Simulation summary

[AM05] HfZrN (space group Cmmm): calculated E_g = 0.00 eV
[HSE06@PBE] LiSbSe2 (space group P21/m) (remark: doubtful: the step to a band edge, which was taken from another method's bands, may not hold here): calculated E_g = 0.41 eV
[PBE] MoO2, freestanding sheet: electron affinity = 5.65 eV
[PET-OMat-S (machine-learned potential)] tetragonal AlPtCo2 (space group No. 139): c44 = 88.84 GPa, Voigt-Reuss-Hill Poisson ratio ν_VRH = 0.345, longitudinal sound velocity v_l (polycrystalline) = 4.686 km s⁻¹, shear sound speed (polycrystalline) = 2.277 km s⁻¹, elastic-constant Debye temperature T_D = 325.9 K
[PBEsol] rhombohedral Ni3Pt (space group No. 166), Pd_Ni (site 1 of 3), 4.17% Pd: unit cell dimension a = 2.606 Å, unit cell dimension c = 49.05 Å, mean dopant–neighbour distance over the 12 closest atoms = 2.560 Å, per-atom volume change ΔV/V_0 = 1.015 %
[PBEsol] orthorhombic Ga3As2Sb(100) surface (space group No. 44), 8.2 Å film: ⟨d_NN⟩ = 2.473 Å, slab thickness d between the centres of the outermost atoms = 6.959 Å, min. internuclear distance = 2.429 Å
[optB88-vdW] rhombohedral Sn4As3 (space group No. 166), Sb_As (site 1 of 2), 1 in 12: electronic DOS in a window of about ±0.4 eV centered on the Fermi energy = 0.329 states/eV per atom
[optB88-vdW] monoclinic ordered NbWS3.5Se0.5 (space group No. 6): volume per atom = 19.5 Å3/atom
[r²SCAN] antifluorite Li2Se (space group No. 225): unit cell dimension a = 5.985 Å, mass density = 2.876 g/cm³, ⟨d_NN⟩ = 2.592 Å, min. internuclear distance = 2.592 Å [expt.: a = 6.01 Å (cF12), density = 2.83 g/cm³ (fluorite, X-ray)]
[PBEsol] Hg8SeSTe6 (space group Amm2): mass density = 7.892 g/cm³, ⟨d_NN⟩ = 2.697 Å, unit cell dimension a = 9.054 Å, b lattice parameter = 9.053 Å, unit cell dimension c = 12.74 Å, average distance from S to its 4 nearest neighbors = 2.587 Å
[PBEsol] orthorhombic In4Au(110) surface (space group No. 68), 8.3 Å film: specific surface energy = 0.63 J/m²
[r2SCAN+D4] cubic Cu4OS (space group No. 215): volume per atom = 15.6 Å3/atom